Computed values

Calculations on Zr₅SbP₂ (I4/mcm) with r2SCAN meta-GGA yield a shear modulus of 85.6 GPa, a Young's modulus of 213 GPa, a Poisson ratio of 0.24, a density of 6.81 g/cm³, a hydrostatic bulk modulus of 137 GPa and a universal anisotropy index of 0.02.